Simulation summary

low-density non-crystalline InGaZnO4 (mass density 5.24 g/cm³), O atom (bonded to 3 In and 1 Zn; 2.67 Å from the defect) at interstitial H (charge -1; as H on metal; nearest metals In at 1.8 Å, In at 1.9 Å, Zn at 2.6 Å, Ga at 2.8 Å and In at 3.4 Å)
functional: DFT-r2SCAN
remark: not checked against measurements; a learned potential made the glass; usually not the lowest form at this charge; includes a lasting rearrangement of the glass; without the cell's charged background, about 0.2 eV higher per unit of positive charge; with the core hole its sign may differ
initial-state O 1s binding-energy shift (relative to its element's mean in the defect-free film): -0.18 eV
initial-state O 1s binding-energy shift (relative to the same atom without the defect): 0.04 eV